Calculated properties

Q: What does OFR2 give for AgSnBi (No. 216)?
A: The density of states within about 0.2 eV of the Fermi level is 0.344 states/eV per atom and the mean Fermi velocity is 5.931 10⁵ m/s.

Q: What does PBEsol give for Ta2Nb2CN (No. 44)?
A: The density of states within about 0.2 eV of the Fermi level is 0.756 states/eV per atom, the shear modulus (Hill average) is 85.27 GPa, the Young's modulus (Hill average) is 227.5 GPa, the Drude plasma energy (mean over directions) is 3.466 eV, the resistivity times mean free path, ρλ (mean over directions) is 12.15 10⁻¹⁶ Ω m² and the Poisson's ratio (Hill average) is 0.334.

Q: What does r²SCAN give for LiTiZnGa (Pmmm)?
A: The density of states within about 0.2 eV of the Fermi level is 0.477 states/eV per atom, the mean Fermi velocity is 4.260 10⁵ m/s, the Drude plasma energy (mean over directions) is 4.350 eV and the resistivity times mean free path, ρλ (mean over directions) is 13.62 10⁻¹⁶ Ω m².

Task: estimate the optB86b-vdW result for Nb4WMo (No. 164).
Answer: density of states within about 0.2 eV of the Fermi level 0.947 states/eV per atom

Q: What does r2SCAN+SOC give for Mg3RhAg2 (No. 123)?
A: The density of states within about 0.2 eV of the Fermi level is 0.284 states/eV per atom.

Task: estimate the HSE06 result for ZrNi5 (No. 65) (uniaxial strain ∥ [010]: +1.6%, transverse dimensions constant).
Answer: density of states within about 0.2 eV of the Fermi level 0.398 states/eV per atom, energy relative to the unstrained cell 2.385 meV/atom and uniaxial stress, positive in tension 3.927 GPa

Task: estimate the r2SCAN+SOC result for AlAuOSe (No. 67).
Answer: density of states within about 0.2 eV of the Fermi level 0.117 states/eV per atom

Q: What does AM05 give for VSi2 (No. 70)?
A: The density of states within about 0.2 eV of the Fermi level is 0.494 states/eV per atom.

Q: What does r²SCAN give for Ta5W (No. 164) (external pressure of 8 GPa)?
A: The density of states within about 0.2 eV of the Fermi level is 1.055 states/eV per atom.

Q: What does r²SCAN give for CaAgAs (I4/mmm) (on the lattice of CaLiAs)?
A: The density of states within about 0.2 eV of the Fermi level is 0.399 states/eV per atom.

Task: estimate the WC result for TaRhPt (No. 194) (constrained to the TaRhCo lattice).
Answer: density of states within about 0.2 eV of the Fermi level 0.491 states/eV per atom

Q: What does PBEsol give for HfTiAu2 (No. 99) ((001) plane strained biaxially by -1.5%)?
A: The density of states within about 0.2 eV of the Fermi level is 0.511 states/eV per atom, the mean Fermi velocity is 4.462 10⁵ m/s, the energy relative to the unstrained cell is 4.880 meV/atom and the mean in-plane stress, positive in tension is -2.951 GPa.

Q: What does r2SCAN+SOC give for HfMoGe4 (No. 12)?
A: The density of states within about 0.2 eV of the Fermi level is 0.289 states/eV per atom.

Q: What does PBEsol give for MgHfPd2 (P4/mmm)?
A: The density of states within about 0.2 eV of the Fermi level is 0.564 states/eV per atom, the mean Fermi velocity is 5.874 10⁵ m/s, the shear modulus (Hill average) is 37.75 GPa, the Young's modulus (Hill average) is 101.1 GPa, the elastic constant C11 is 133.7 GPa and the elastic constant C12 is 99.25 GPa.

Q: What does HSE06 give for Mo2RuCu (Cmmm) (on the lattice of Ta2RuCu)?
A: The density of states within about 0.2 eV of the Fermi level is 0.728 states/eV per atom and the mean Fermi velocity is 4.172 10⁵ m/s.

Task: estimate the GAM result for TiPt2In (Fm-3m).
Answer: density of states within about 0.2 eV of the Fermi level 0.892 states/eV per atom and mean Fermi velocity 3.253 10⁵ m/s